* Pt3Cd (#221): PBEsol mean atomic volume 15.8 Å³ per atom
* Cs3Au2I (#71): MN12-SX computed lowest direct bandgap 2.875 eV